CaPdCuGe2 in I-4m2 | SevenNet-0 (machine-learned potential) | atomic volume: 18.5 A^3/atom
Co₂AlGe in P4/mmm, lattice parameters set to Co₂AlSi values | HSE12s | electronic DOS in a window of about ±0.2 eV centered on the Fermi energy: 0.219 states/eV per atom | DOS spin polarization near EF: -15.69 % | max. atomic spin moment ms: 1.145 μB
γ-MoC in P-6m2, -1% biaxial strain in the (0001) plane | r2SCAN meta-GGA | electronic DOS in a window of about ±0.2 eV centered on the Fermi energy: 0.190 states/eV per atom | Fermi-surface average of vF: 5.927 10⁵ m/s | E_strained − E_unstrained: 5.157 meV/atom | average of the two in-plane principal stresses (tension taken as positive): -8.302 GPa
ZrGa in P4/mmm | HSE06 hybrid DFT (remark: doubtful: it includes the strain energy of another functional's geometry) | E_form: -0.59 eV/atom